DFT results

crystal, space group, method, remark, magnetization M [μB per atom]
Ca3N2, "P-3m1, No. 164", r²SCAN+rVV10, -, 0.00
ThFe4Cu3O12, "Im-3, No. 204", r²SCAN, -, 0.75
PtGdAs, "P-6m2, No. 187", r²SCAN, -, 2.39
witherite (BaCO3), -, r²SCAN, -, 0.00
PdCuRb2Cl5, "P4/mmm, No. 123", r²SCAN, -, 0.00
NiBeLa2O6, "Fm-3m, No. 225", r²SCAN+U, -, 0.00
Sn7Co2La3, "Cmmm, No. 65", GGA-PBE, -, 0.00
Cr3LaO6, "R-3, No. 148", r²SCAN+U, -, 0.00
orthorhombic VTbO3, -, HSE, 4f moments left out, 0.00
TlCo4S4, I4/m, r²SCAN, -, 0.00
Co2Fe3Mn, "P-3m1, No. 164", r²SCAN, -, 2.48
Sr2BaAs2, "Pnma, No. 62", r²SCAN, -, 0.00
RuLaSi3, "I4mm, No. 107", GGA-PBE, -, 0.00
CoLaGe, "P4/nmm, No. 129", r²SCAN, -, 0.00
Tc2MnNiO6, "R3, No. 146", r²SCAN+U, -, 0.10
V4MnK2O12, "P21/c, No. 14", r²SCAN+U, the magnetic order is undecided, 0.26
Tl2ZnSiSe4, I-42m, HSEsol, -, 0.00
V2MnCdO6, "C2/m, No. 12", r²SCAN+U, -, 0.70
Fe2Pr5B6, "R-3m, No. 166", GGA-PBE, 4f moments left out, 0.05
EuSiF6, "R-3, No. 148", GGA-PBE, -, 0.88
EuCaS2, "P4/mmm, No. 123", r²SCAN, -, 1.75
PdRuF6, R-3, r²SCAN, -, 0.00
Ga2NiCo, "P4/mmm, No. 123", r²SCAN, -, 0.00
CdSrSiS4, "Ama2, No. 40", GGA-PBE, -, 0.00
Tl3BiCl6, P21/c, r²SCAN+rVV10, -, 0.00
LaCs3Cl6, "R3, No. 146", r²SCAN0, -, 0.00
Mn3MgNCl5, "P-1, No. 2", r²SCAN+U+rVV10, -, 0.00
CdPbPo2, P212121, r²SCAN+rVV10, -, 0.00
Ga2Pt4RhSi, "Pbam, No. 55", GGA-PBE, -, 0.00
BeSrF4, "I41/a, No. 88", r²SCAN, -, 0.00
FePO4, P63, r²SCAN+U, -, 0.00
TaTi2, "I4/mmm, No. 139", GGA-PBE, -, 0.00